According to r2SCAN, TiNi4Ge3O12 [R-3] has a formation energy from the elements of -1.78 eV atom⁻¹.

At the r2SCAN+rVV10 level, Mg3Cd5Hf4O16 [C2] shows a formation energy from the elements of -2.70 eV atom⁻¹.

According to rev-vdW-DF2, BiHf3Se [P4/nmm] has a formation energy from the elements of -0.51 eV atom⁻¹.

At the r2SCAN level, YLiH4 [P2/c] shows a formation energy from the elements of -0.53 eV atom⁻¹.

According to PBEsol, Re2Ca2NaCsO10 [P4/nmm] has a formation energy from the elements of -2.21 eV atom⁻¹.

At the r2SCAN level, CaNaHO [Pm] shows a formation energy from the elements of -1.73 eV atom⁻¹.

At the r2SCAN+rVV10 level, La4YAu2Bi [C2/m] shows a formation energy from the elements of -0.75 eV atom⁻¹.

According to r2SCAN+rVV10, MoSi6PSe8S8 [P1] has a formation energy from the elements of -0.49 eV atom⁻¹.

At the r2SCAN level, Mo4TaHf3C8 [P6_3/mmc] shows a formation energy from the elements of -0.56 eV atom⁻¹.

According to r2SCAN+rVV10, BaGeC [Immm] has a formation energy from the elements of -0.51 eV atom⁻¹.

According to r2SCAN, SnTiBa2O6 [Fm-3m] has a formation energy from the elements of -2.94 eV atom⁻¹.

According to r2SCAN, Li2TiBr2Cl4 [P42/mnm] has a formation energy from the elements of -1.76 eV atom⁻¹.

At the HSEsol level, Be2GeSi7O18 [P1] shows a formation energy from the elements of -2.83 eV atom⁻¹.

According to r2SCAN+rVV10, Ba2OTe [P4/nmm] has a formation energy from the elements of -2.52 eV atom⁻¹.

According to r2SCAN+rVV10, AgAl5S8 [Pmma] has a formation energy from the elements of -1.16 eV atom⁻¹.

According to HSE06, Ti7Ge16OsO48 [P2] has a formation energy from the elements of -2.06 eV atom⁻¹.

At the HSE06 level, PdZn38O40 [P3m1] shows a formation energy from the elements of -1.47 eV atom⁻¹.

At the r2SCAN level, Hf12BaC3N12 [C2/m] shows a formation energy from the elements of -1.69 eV atom⁻¹.

In the lab, BaO2 (I4/mmm) shows a formation enthalpy of -634.3 kJ/mol (single crystal, 298 K). At the r2SCAN level, tetragonal barium peroxide shows a formation energy from the elements of -2.09 eV atom⁻¹.

According to r2SCAN+U+rVV10, Sr4CuO8 [Cc] has a formation energy from the elements of -2.11 eV atom⁻¹.

According to r2SCAN, SnHf2K2O7 [Pnma] has a formation energy from the elements of -2.83 eV atom⁻¹.

According to r2SCAN+rVV10, CdHgAgTe3 [P-1] has a formation energy from the elements of -0.20 eV atom⁻¹.

According to r2SCANh, Mg16Sb8N23H [P1] has a formation energy from the elements of -0.50 eV atom⁻¹.

According to r2SCAN, Be3TaN3 [P63/mmc] has a formation energy from the elements of -1.08 eV atom⁻¹.